HISS + one-dimensional multiphonon theory with HSE06 coupling predicts that titanium at an interstitial site in beta-Si<sub>3</sub>N<sub>4</sub> (total magnetic moment 2 μB for q = 0 and 1 μB for q = -1, metastable configuration at q = 0) (remark: one charge is never the lowest (negative U); the carrier changes its orbital on the way; from an extrapolated curve; depends on where the coupling is taken; such values missed their lab check badly, and real capture can be far faster) has a direct multiphonon capture cross-section at 300 K (electron capture at charge 0) of 2.1e-17 cm².